* L12 Ni3Fe in Pm-3m: DFT (PBEsol) net magnetization 1.18 μB/atom; vs experiment: saturation moment per atom = 1.2 μB (Cu3Au type, ordered, approximate)